Computed values

Calculations on the reaction Si2Cl6(g) → SiCl3* + SiCl3* (dissociative adsorption) at the two atoms of one dimer (bare Ge and bare Ge) on otherwise hydrogen-terminated Ge(001) 2x1 surface (2.56 nm² cell) with r2SCAN+rVV10 (remark: not checked against measurements) yield an adsorption energy of the reactant before it reacts (negative values mean binding) of -0.55 eV.
Calculations on interstitial H in amorphous In-Sn oxide (In:Sn = 5:1) (155-atom sample no. 1, Fermi level at the conduction band minimum, against ½H2) with DD-PBE0 (remark: a learned potential made the glass; the activation energy is too high, to judge by measurements on In-Ga-Zn oxides) yield a formation energy of the most stable site plus percolation barrier for migration, charge +1 of -0.12 eV.
Calculations on the reaction cyclo[CH2CHCHCHCHCH]* → C6H6* + H* on Al/Ru-terminated RuAl(110) with optB88-vdW//rev-vdW-DF2 (remark: the same calculation in rev-vdW-DF2 missed its lab check) yield an activation barrier relative to the adsorbed reactant of 0.67 eV.
With DFT-HSE06, we obtain for a substitutional lead impurity at the zinc site in cubic zinc telluride (remark: spin-orbit coupling matters here, and is left out; a charge may not be stable) a double donor level (+/2+) above E_v of 0.17 eV and a double donor level (+/2+) below E_c of 2.16 eV.
With HSE06 ΔSCF on r2SCAN geometries, we obtain for a random atom in amorphous indium gallium zinc oxide with an atomic ratio of In:Ga:Zn = 1:3:6 (defect-free) (remark: not checked against measurements; a learned potential made the glass) an average In 3d binding energy shift of 16 sites with respect to the In average in the defect-free film of 0.09 eV, a lowest In 3d core-level shift among 16 sites, relative to the mean In 3d binding energy of the defect-free film of -0.30 eV, an E_b(In 3d, highest of 16 sites) − E_b(In 3d, defect-free film mean) of 0.44 eV, a dispersion (1 s.d.) of indium 3d core-level shifts among 16 sites of 0.25 eV, a mean In 3d binding energy of the 8 sites bound to 5 O minus that of all In atoms in the defect-free film of 0.07 eV and a mean In 3d binding energy of the 7 sites bound to 6 O minus that of all In atoms in the defect-free film of 0.07 eV.
Calculations on O migration toward the Si-terminated (110) face of Mo3Si from below (the most weakly bound atom of an adsorbed layer of 10.3 O atoms/nm² (7 per cell), with the others left on the surface, from its most stable site up to 2.15 Å deep to that on the surface) with RPBE on rescaled rev-vdW-DF2 geometries (remark: not checked against measurements; metastable, as a structure with another adatom moved lies over 1 eV lower; not the effective barrier, as the route passes a lower minimum that would trap the atom) yield an energy of the saddle point relative to the starting site, without zero-point energy of 0.01 eV.
Calculations on the reaction HCOOH* → CHOH* + O* on Ir(211) precovered with 1.6 (EtCp) per nm² (1.82 nm² cell) with harmonic transition-state theory on rev-vdW-DF2 (remark: this method missed its lab check on clean surfaces' barriers; any barrier to entering the layer is left out) yield a common logarithm of the reaction probability per surface collision from the gas phase at 300 °C, layer blocking not included of -0.7.
With PBEsol on HSE06 geometries, we obtain for C on N's site next to Si on Al's site in wurtzite AlN (space group P63mc) (charge +1, spin 1/2, about Cs symmetry, nucleus: Al with 3 N at 1.87 to 1.91 Å and 1 C at 1.99 Å, 1.99 Å from the atom with the most spin, mean of 2 alike) (remark: the isotropic part lacks core polarization) a ²⁷Al Fermi contact coupling A_iso of -13.8 MHz and a b(²⁷Al) = (A_∥ − A_iso)/2 of 2.86 MHz.
With r2SCAN+rVV10, we obtain for RuCp2 adsorbed on GaN(10-10), with one OH on each top Ga and one H on each top N (coverage 1.01 per nm², intact) a closest-contact distance between adsorbate Ru and surface H atoms not bonded to each other of 3.05 angstrom and a largest Ru-C bond length change, adsorbed minus free molecule of 0.014 angstrom.
With RPBE//r2SCAN+rVV10, we obtain for the etch step PF3(g) → F (on 1 Al) + PF2 (on 1 O) (PF3 breaking its P-F bond) on bare amorphous Al2O3 (1.11 nm² cell) (remark: not checked against measurements; one patch of a glass that a learned potential made) an activation energy from the adsorbed state of 0.10 eV, an E(TS) − E(separated reactants) of -0.11 eV and a backward activation energy E_a,b of 1.31 eV.
Calculations on gaseous ZrCl(NH2) (name: amidochlorozirconium) with G0W0@ωB97X-D3(BJ)//ωB97X-D3(BJ) (remark: not checked against measurements; a ground state's spin is unsure) yield a binding energy of the occupied level numbered 7 from the HOMO, degenerate sets counted once of 16.4 eV, a binding energy of the occupied level numbered 8 from the HOMO, degenerate sets counted once of 23.7 eV, a binding energy of the occupied level numbered 9 from the HOMO, degenerate sets counted once of 25.9 eV, a binding energy of the occupied level numbered 10 from the HOMO, degenerate sets counted once of 36.3 eV and a binding energy of the occupied level numbered 11 from the HOMO, degenerate sets counted once of 37.3 eV.
Calculations on gallium vacancy near the heterointerface of pseudomorphic Al0.25Ga0.75N grown on GaN(0001) (6.2 Å into the GaN from interface 1, the Ga face, (0001), of GaN against Al0.25Ga0.75N, at a site bonded to 4 N, Fermi level at the VBM of GaN, against α-Ga) with DFT-HSE06 (remark: one site in one model; a hybrid's energy for a metal is a doubtful reference; not checked against measurements) yield a formation energy (q = 0) of 7.86 eV, a formation energy (q = -1) of 9.25 eV, a formation energy (q = -2) of 11.07 eV and a formation energy (q = -3) of 13.30 eV.
Calculations on dissociative electron capture by gaseous CrOF4 to give CrOF3⁻ and atomic fluorine with CCSD(T)//ωB97X-D3(BJ) (remark: not checked against measurements; some of this molecule's thresholds have a large triples correction) yield a thermochemical threshold E_th(0 K) of -1.94 eV.
With ωB97X-D3(BJ), we obtain for the gas-phase adduct of Ti(CH3O)3Cl with CH3OH preceding protonolysis to Ti(CH3O)4 and HCl (singlet) a Ti-Cl internuclear distance for the bond broken in going from reactants to products of 2.31 angstrom, a MBO of the Ti–Cl bond that breaks in the reaction of 0.86, a H-O internuclear distance for the bond broken in going from reactants to products of 0.97 angstrom, a MBO of the H–O bond that breaks in the reaction of 0.94, a Ti-O internuclear distance for the bond formed in going from reactants to products of 2.23 angstrom and a Ti–O Mayer BO (bond made in the reaction) of 0.33.
Calculations on the product complex (PC) for the ligand exchange WOF4(g) + SiH(CH3)3(g) → WH(O)F3(g) + SiF(CH3)3(g) (singlet) with ωB97M-V//ωB97X-D3(BJ) (remark: not checked against measurements) yield a ΔH(298 K) relative to separated reactants of -73.1 kJ/mol.
Calculations on InGaZnO4 (R3m) with W on 6.25% of the Zn sites (7.7×10²⁰ cm⁻³) (crystal with Ga and Zn in separate layers, periodic array of neutral dopants, at the undoped r2SCAN lattice, site symmetry 3m, no spin-orbit coupling) with DFT-r2SCAN (remark: not checked against measurements) yield an Ω_cell × rms electron–dopant matrix element M_kk′ for k and k′ 0.60 Å⁻¹ apart at 1.09 eV from the band edge of 19 eV Å³.
With G0W0@ωB97X-D3(BJ)//ωB97X-D3(BJ), we obtain for gaseous GaMe2(dmae) (name: (2-dimethylaminoethoxo)dimethylgallium) a binding energy of the occupied level numbered 1 from the HOMO, degenerate sets counted once of 8.7 eV.
With r2SCAN molecular dynamics, we obtain for a recoiling B atom in BN (space group F-43m) (bonded to 4 N, 184-atom cell at 0 K, kicked along [0.27 -0.77 1], 48° from pointing at a bonded neighbour, on a line that passes 0.6 Å from the B atom 2.5 Å ahead, one trajectory after a recoil of 117 eV) a PKA displacement magnitude Δr(t = 23.05 fs) of 6.07 angstrom, a PKA displacement magnitude Δr(t = 34.4 fs) of 6.90 angstrom, a PKA displacement magnitude Δr(t = 51.1 fs) of 7.02 angstrom, a PKA displacement magnitude Δr(t = 76.34 fs) of 6.46 angstrom, a PKA displacement magnitude Δr(t = 114.18 fs) of 6.53 angstrom and a PKA displacement magnitude Δr(t = 172.81 fs) of 6.50 angstrom.
Calculations on the reaction PbI* + F* → Pb vacancy + PbFI(g) at a top Pb atom (originally bonded to 7 F) on β-PbF2 (111) surface (1.35 nm² cell) with HSE06-D3(BJ)//r2SCAN+rVV10 (remark: not checked against measurements; may include a rearrangement of the surface; the vacancy's form may be peculiar to r2SCAN+rVV10) yield an energy required for desorption of the etch product of 3.12 eV.
With DLPNO-CCSD(T)/CBS//B3LYP-D4 plus ωB97M-V/SMD solvation, we obtain for the aqueous cleavage of the Si-N bond of SiF3-N(SiH3)2 (a cluster model of silicon nitride) by acid hydrolysis with H3O⁺ (no further explicit waters, etchant at 1 mol/L, associative path) (remark: this method missed its lab check; the change with temperature is unreliable; with so few waters the barrier may be far off; ωB97M-V's Si-N barriers are far below those from measured etch rates) a log10 of the per-bond transition state theory rate in s⁻¹ at 80 °C in 1 M etchant of -2.4 and a log10 of the per-bond transition state theory rate in s⁻¹ at 160 °C in 1 M etchant of -0.8.
With HSE06 ΔSCF on r2SCAN+rVV10 geometries, we obtain for a surface Hf atom (bonded to 6 O, and to N of the adsorbate; 2.0 Å below the adsorbate-free surface's top heavy atom) beside intact adsorbed SiH2(NMe2)2 on hydroxylated monoclinic HfO2(-111), with 2.3 terminal OH and 2.3 bridging OH per nm² (coverage 0.76 per nm²) (remark: its lab check passed, but had no case like this; its calibration, in a metal, may not carry over; a bond of the surface opens; less sure for a transition metal in a compound) a Hf 4f7/2 binding energy (referenced to the vacuum level of the adsorbate-free surface, calibrated to one measured line) of 21.72 eV.
With r2SCAN+rVV10, we obtain for a Ga atom (in a molecule with no bond to the surface; bonded to 3 C) of intact adsorbed GaEt3 on clean CoSi2(111) surface with Si–Co–Si trilayer termination (coverage 0.91 per nm²) (remark: at best metastable, as a reacted form is lower) a gallium–carbon bond length of 2.01 angstrom and a height h above the top non-H atom of the adsorbate-free slab of 2.4 angstrom.
With harmonic transition-state theory on optB88-vdW//rev-vdW-DF2, we obtain for the reaction Rh(CH2CHCHCH2)(Cp)* + O* → Rh(CH2CHCHCH2)* + cyclo[CH(O)CHCHCHCH]* on Rh(211) precovered with 7.9 O per nm² (1.78 nm² cell) (remark: the same calculation in rev-vdW-DF2 missed its lab check on clean surfaces' barriers; the layer rearranges into a higher form than its reference, and a lower one may exist; the surface itself rearranges; only an estimate, as no saddle converged; may be too fast, as any rise to the separated fragments isn't counted) a common logarithm of the rate constant of the forward reaction in s⁻¹ per site, at 200 °C and unit coverages of -28.8, a common logarithm of the rate constant of the forward reaction in s⁻¹ per site, at 300 °C and unit coverages of -21.5 and a common logarithm of the rate constant of the forward reaction in s⁻¹ per site, at 400 °C and unit coverages of -16.4.
Calculations on interstitial Ga in amorphous Ni55W45 (relaxed from the largest voids, mean over sites) with DFT-r2SCAN (remark: not checked against measurements; a learned potential made the glass) yield a formation energy in the Ga-rich limit (bulk Ga reference) of -0.40 eV.
With harmonic transition-state theory on RPBE//rev-vdW-DF2, we obtain for the reaction MoH2Cp2* + H* → MoH2(Cp)* + CpH* on Mo(110) (remark: an adsorbate's ring lies on the surface, and has nearly left its metal; the saddle is only one stage's, and another may be higher; the barrier may be far too high, as the path may not begin at the reactant's lowest pose; DFT didn't follow the whole path) a common logarithm of the rate constant of the forward reaction in s⁻¹ per site, at 200 °C and unit coverages of 2.7, a common logarithm of the rate constant of the forward reaction in s⁻¹ per site, at 300 °C and unit coverages of 4.5 and a common logarithm of the rate constant of the forward reaction in s⁻¹ per site, at 400 °C and unit coverages of 5.8.
With transition-state theory on r2SCAN+rVV10, we obtain for one He atom in LaAlO3 glass (at one cell's bottleneck, in a ring of 1 Al, 3 La and 4 O atoms, centred 1.21 Å from the nearest atom of the undisturbed glass, closest contact He to O 2.15 Å) (remark: not checked against measurements; a learned potential made the glass; bonds of the glass change; the top is approximate, as no saddle converged; uncertain by an order of magnitude or more; a real film may be far more permeable) a log10 permeability coefficient (mol m⁻¹ s⁻¹ Pa⁻¹) for that cell at 25 °C, dilute gas of -35.2, a log10 permeability coefficient (mol m⁻¹ s⁻¹ Pa⁻¹) for that cell at 200 °C, dilute gas of -27.1 and a log10 permeability coefficient (mol m⁻¹ s⁻¹ Pa⁻¹) for that cell at 400 °C, dilute gas of -23.0.
With r2SCAN on r2SCAN+rVV10 geometries, we obtain for a C atom (bonded to 2 H, C and Ga; one of 3 alike) of intact adsorbed GaEt3 on β-Si3N4(0001) slab terminated by 6.0 OH and 6.0 NH per square nanometer of surface (coverage 0.67 per nm²) (remark: the surface is metastable, as it has a lower form) a net Bader charge of the carbon atom in the ground state of -0.35 e, a final-state Bader charge of C, including the core-hole charge of -1.17 e, a Bader electron gain ΔN of the adsorbate in response to core ionization (overestimates the transferred charge) of 0.07 and a peak-to-peak variation of the initial-state carbon 1s shift among like atoms of 0.18 eV.
With ωB97M-V/SMD//B3LYP-D4, we obtain for the aqueous cleavage of the Ge-Si bond of Ge(SiH3)(OH)2-SiH3 (a cluster model of SiGe) by OH⁻ (no further explicit waters, etchant at 1 mol/L, associative path) (remark: this method missed its lab check; with so few waters the barrier may be far off; ωB97M-V's barriers for Ge and SiGe are far above those from measured etch rates) a gas-phase ΔE_el part of the activation Gibbs energy at 25 °C of 39.2 kJ/mol, a continuum solvation component of the Gibbs free energy barrier at 25 °C of 27.1 kJ/mol, a ZPE part of the Gibbs barrier (25 °C) of -16.2 kJ/mol, a thermal contribution to the activation enthalpy (excluding zero-point energy) at 25 °C of -1.6 kJ/mol and an entropy term (-TΔS) of the free energy barrier at 25 °C of 3.4 kJ/mol.
With RPBE//rev-vdW-DF2, we obtain for the reaction 3 Cu(P(CH3)3)Cp(g) + 4 Al(CH3)3(g) → Cu3Al(s) + 3 AlCp(g) + 3 P(CH3)3(g) + 12 CH3(g) (remark: this method missed its lab check, putting depositions too far uphill) an electronic energy change of the reaction, ΔE of 20.36 eV, a reaction Gibbs energy at 200 °C with all gaseous species at partial pressures of 1 bar of 12.32 eV, a reaction Gibbs energy at 300 °C with all gaseous species at partial pressures of 1 bar of 10.91 eV and a reaction Gibbs energy at 400 °C with all gaseous species at partial pressures of 1 bar of 9.52 eV.
Calculations on heavily sulfur-doped InN (P63mc, 6.25% of the nitrogen replaced, 2.0×10²¹ dopant atoms/cm³) (periodic array of neutral dopants, at the undoped r2SCAN lattice, no spin-orbit coupling) with DFT-r2SCAN (remark: the same calculation in HSE06 missed its lab check) yield an increase in the optical gap ΔE_g,opt (undoped host, equal electron density in jellium) of 2.300 eV, an optical effective mass of the undoped host with the same number of electrons added in a jellium background of 0.577 m_e and a Drude plasma frequency of the pristine host with the same electron concentration and a uniform compensating background of 2.19 eV.
Calculations on the recoil ejection of F from the surface of initially bare cubic TaN(100), then modified (added F: 2.6 per nm²) (kick along the outward normal to the F atom, which has 1 F-Ta bond to the surface and is outermost, 0.77 nm² cell at 0 K) with DFT-r2SCAN (remark: not checked against measurements) yield an energy to remove a neutral F atom to infinity without relaxation of 6.15 eV.
Calculations on an O atom (bonded to 2 Ga and 2 Zn; 3.02 Å from the defect) at an O vacancy (charge 0; the missing O was bonded to 2 Ga and 1 Zn; nearest metals Ga at 1.3 Å, Zn at 1.8 Å, Ga at 2.4 Å, Ga at 2.9 Å and Zn at 3.5 Å) in amorphous Ga-Zn-O with Ga:Zn = 5:1 with LAK on r2SCAN geometries (remark: such values missed their lab check; a learned potential made the glass) yield a NQCC C_Q for ¹⁷O of 2.49 MHz.